Q: What does RPBE give for B segregated at the Σ5 (310)[001] symmetric tilt grain boundary in fcc Cu (areal solute density 1/0.81 nm⁻²) (remark: the same calculation in r2SCAN missed its lab check)?
A: The solute trapping energy at the most stable trap site relative to an interstitial site in bulk Cu, negative if trapped is -1.30 eV.

Task: estimate the LAK + Boltzmann transport with a constant mean free path result for Li5In4 [#164] (crystal structure from r2SCAN) (remark: the same calculation in r2SCAN missed its lab check).
Answer: ordinary low-field Hall coefficient R_H for B ∥ a at 295 K (negative for electrons) 5.82 ×10⁻¹⁰ m³/C, ordinary Hall coefficient R_0 in the low-field limit (T = 295 K, H ∥ c, negative for electrons) 11.6 ×10⁻¹⁰ m³/C and ordinary ⟨R_H⟩ (295 K, B → 0, orientation average) 7.75 ×10⁻¹⁰ m³/C

Q: What does r2SCAN with semicore states give for a Ga atom (bonded to 4 O at 1.83 to 1.96 Å) in melt-quenched amorphous InGaZnO4 (quench rate 270 K/ps) (defect-free, melt-quenched sample 3) (remark: such values missed their lab check; a learned potential made the glass)?
A: The nuclear quadrupole coupling constant C_Q of ⁷¹Ga is 22.0 MHz.

Q: What does PBEsol ΔSCF on r2SCAN+rVV10 geometries give for a surface Ni atom (bonded to 4 Si, and to P of the adsorbate; 0.2 Å above the adsorbate-free surface's top heavy atom) beside intact adsorbed PH3 on bare NiSi(010), in the setting Pnma, whose b is the shortest axis (coverage 0.89 per nm²) (remark: its lab check passed, but had no case like this; the thin slab distorts; the surface is metastable, as it has a lower form; at best metastable, as a reacted form is lower)?
A: The Ni 2p3/2 binding energy shift relative to the substrate peak is -0.38 eV.

Task: estimate the r2SCAN+rVV10 result for the reaction TiCl4 → TiCl3* + Cl* (dissociative adsorption) on Ru(0001), with a quarter layer of O in hcp hollows (2×2) (1.01 nm² cell) (remark: not checked against measurements).
Answer: reactant adsorption energy (negative if bound) -2.84 eV, reaction energy relative to the separated reactants -2.67 eV and ΔE_rxn from the separated reactants to the product, at the most favourable site found -2.95 eV

Q: What does r2SCAN+rVV10 give for wurtzite Al0.67Sc0.33N with B on 8.33% of the cation sites ((0001) film at -1% biaxial strain, one quasi-random Al28Sc16B4N48 cell) (remark: this method missed its lab check)?
A: The electromechanical coupling coefficient k_t² is 9.6 %.

Q: What does transition-state theory on ωB97M-V//r2SCAN+rVV10 give for the etch step (*O)3Si(OH) + HI(g) → (*O)3SiI + H2O(g) (HI replacing OH) on OH-terminated α-cristobalite SiO2(101) (4.9 single silanols/nm²) (surface area of 1.63 nm² per cell) (remark: r2SCAN+rVV10 missed its lab check on barriers)?
A: The lg(r/s⁻¹) per free surface site at 25 °C, starting from the gas at a pressure of 1 Torr is -12.9, the lg(r/s⁻¹) per free surface site at 250 °C, starting from the gas at a pressure of 1 Torr is -6.5, the lg(r/s⁻¹) per free surface site at 600 °C, starting from the gas at a pressure of 1 Torr is -3.1, the log10 of the surface reaction rate constant in s⁻¹ at 25 °C, from the adsorbed state is -5.4 and the log10 of the surface reaction rate constant in s⁻¹ at 250 °C, from the adsorbed state is 2.2.

Q: What does r2SCAN on r2SCAN+rVV10 geometries give for an F atom (bonded to Al and Ru of the surface) of adsorbed atomic F on bare RuAl(110) (coverage 1.00 per nm²)?
A: The net Bader charge of the fluorine atom in the ground state is -0.84 e, the Bader charge on core-ionised F, counting the hole's positive charge is -0.12 e and the increase in the adsorbate's Bader electron population with the core hole (an overestimate of the charge transfer) is 0.28.

Q: What does PBEsol give for Cu_5 adsorbed on Si(100)-(2×1) with every dimer terminated as NH2–Si–Si–H and all NH2 ends on the same side of the row (unreacted with the surface) (remark: the same calculation in r2SCAN+rVV10 missed its lab check; an atom lies within the surface; may include a change of the surface itself; rests on an intact structure that is metastable against reacting with the surface)?
A: The energy of the heaped or upright form less the flat-lying form is -0.19 eV.

Task: estimate the HSE06 on r2SCAN geometries result for 4H-SiC (P63mc) with Bi on 2.08% of the C sites (1.0×10²¹ cm⁻³) (periodic array of neutral dopants, site beside 4 Si (hexagonal), at the undoped r2SCAN lattice, site symmetry 3m, no spin-orbit coupling) (remark: not checked against measurements; another form is close in energy, and other methods may prefer it; one dopant per cell can't show mixed charge states).
Answer: ratio of free-electron concentration to dopant concentration 1

Task: estimate the B2GP-PLYP-D3(BJ)//ωB97X-D3(BJ) result for dissociative electron attachment to gas-phase SnF2(NH2) forming NH2⁻ and SnF2 (remark: not checked against measurements).
Answer: thermochemical threshold at 0 K 0.32 eV

Q: What does optB88-vdW//r2SCAN+rVV10 give for the reaction [C2H3O2]* + Mo(C6H6)2 → [C2H3O2]Mo(C6H6)* + C6H6 at a full inhibitor layer of acetic acid (bound by AcOH → C2H3O2* + ½ H2; 7.4 per nm²) on clean W(110) surface (A = 1.48 nm² per cell) (remark: not checked against measurements; a lower path may exist; a structure isn't fully relaxed; from a constrained structure, not a true saddle)?
A: The TS energy relative to separated reactants is 1.93 eV.

Task: estimate the r2SCAN-D4//ωB97X-D3(BJ) result for the product complex of the gas-phase protolysis Ru(EtCp)(dmpd) + HI → Ru(EtCp)I + Hdmpd (singlet; Hdmpd: 2,4-dimethyl-1,3-pentadiene, dmpd: 2,4-dimethylpentadienyl) (remark: not checked against measurements).
Answer: relative enthalpy ΔH at 298 K (isolated reactants taken as zero) -96.3 kJ/mol

Task: estimate the DD-PBE0 on HSE06 geometries result for interstitial Pt in β-Si3N4 [P63/m] (charge -1, spin 1/2, about C3h symmetry, nucleus: Si with 4 N at 1.73 to 1.74 Å, 6.06 Å from the atom with the most spin, mean of 6 alike) (remark: this charge is never the stable one).
Answer: ∫(ρ↑ − ρ↓) dV over the atom's Voronoi cell 0.000 electrons

Task: estimate the r2SCAN on r2SCAN+rVV10 geometries result for a free-standing (101) film of 5 cation layers cut from tetragonal (P42/nmc) HfO2 (indexed on a 3.6 × 3.6 × 5.2 Å cell, with 4 H2O taken up on each face per 45 Å² cell) (remark: not checked against measurements).
Answer: parent-crystal ΔE vs. bulk monoclinic (P21/c) 147.5 meV per cation

Q: What does r²SCAN give for the fcc iridium (111) junction containing 3.5 carbon atoms per square nanometre at the interface (lower layer first, close-packed directions parallel, aligned electrodes) (remark: an idealized interface)?
A: The Bader charge of interlayer C, averaged over atoms is -0.34 e and the shortest carbon-iridium distance is 2.02 angstrom.

Task: estimate the RPBE on rescaled r2SCAN geometries result for a freestanding 0.5 nm (100) film of tantalum phosphide [#109] (3-layer slab at 300 K, current in the [001] direction) (remark: not checked against measurements).
Answer: ballistic electrical conductance per unit width with a rigid -0.2 eV shift of the Fermi level 1.61 G₀/nm, ballistic electrical conductance per unit width with a rigid -0.1 eV shift of the Fermi level 1.56 G₀/nm, ballistic electrical conductance per unit width with a rigid +0.1 eV shift of the Fermi level 1.42 G₀/nm and ballistic electrical conductance per unit width with a rigid +0.2 eV shift of the Fermi level 1.56 G₀/nm

Q: What does B2GP-PLYP-D3(BJ)//ωB97X-D3(BJ) give for the gas-phase ion-pair formation e⁻ + SiHClBr → SiClBr⁺ + H⁻ + e⁻ (remark: not checked against measurements)?
A: The thermochemical threshold at 0 K is 10.80 eV.

Task: estimate the r2SCAN on rescaled RPBE geometries result for He trapped at a vacancy in Ni [Fm-3m] (ferromagnetic, vacancies in equilibrium, under 1 bar of He, if no compound forms) (remark: not checked against measurements; this functional tends to overestimate metals' moments).
Answer: log10 of the equilibrium concentration of dissolved He in atoms per host atom at 100 °C -53.5, log10 of the equilibrium concentration of dissolved He in atoms per host atom at 400 °C -32.3 and log10 of the equilibrium concentration of dissolved He in atoms per host atom at 800 °C -22.5

Q: What does HSE06-D3(BJ) on r2SCAN+rVV10 geometries give for two-layer SnSe2 with antiparallel alignment and atomic planes ordered AbC AcB from bottom to top (with +4% biaxial strain applied, stacking notation starts at the bottom, capitals mark anions) (remark: not checked against measurements)?
A: The Δφ (electrostatic potential in vacuum, above minus below) is 29.5 mV.

Q: What does r²SCAN give for aluminum and tantalum co-doped Hf0.5Zr0.5O2, monoclinic P21/c polymorph, 3.12% and 3.12% of cation sites respectively (zero stress, one Hf15Zr15AlTaO64 special quasirandom structure (SQS)) (remark: not checked against measurements)?
A: The average ion-clamped dielectric constant ε_∞ is 4.69.

Q: What does ωB97M-V//ωB97X-D3(BJ) give for the gas-phase dissociation GeCl2(NEtMe)⁺ → GeCl(NEtMe)⁺ + Cl (remark: not checked against measurements; the ion is at best metastable)?
A: The dissociation energy at 0 K is 2.90 eV.

Q: What does LAK on r2SCAN geometries give for an In atom (neighbours O at 2.06, 2.10, 2.12, 2.27 and 2.42 Å; nearest metal In at 3.24 Å; 2.0 Å from the defect) at an O vacancy (charge +1; the missing O was bonded to 3 In; nearest metals In at 1.9 Å, In at 2.0 Å, In at 2.1 Å, In at 3.5 Å and In at 3.8 Å) in amorphous oxide of In and Zn in the atomic ratio 5:1 (remark: a learned potential made the glass; it may ionize in a larger cell; this form is never the stable one in HSE06)?
A: The s-like net spin within the atom's PAW radius is 0.033 electrons, the p-orbital spin population in the atom's PAW sphere is 0.025 electrons and the d-orbital spin population in the atom's PAW sphere is 0.008 electrons.

Task: estimate the r2SCAN ΔSCF on HSE06 geometries result for an In atom (bonded to 4 O at 2.08 to 2.12 Å; 4.0 Å from the defect's centre; 0.8 Å into the amorphous Al2O3 from the interface) at an O vacancy with added H (charge +3; 2.2 Å into the amorphous In3GaZn2O8 from the interface) in a stack of amorphous In3GaZn2O8 capped with amorphous Al2O3 (remark: atoms' shifts narrowly missed their lab check; one small model of the interface; includes a wider rearrangement of the stack; atoms move off their sites; the passivant doesn't stay bonded at the defect; a final state kept from drawing electrons into an empty level; includes this model's interface dipole).
Answer: In 3d XPS peak shift toward higher binding energy from the average position inside the amorphous In3GaZn2O8 before the defect is introduced 1.60 eV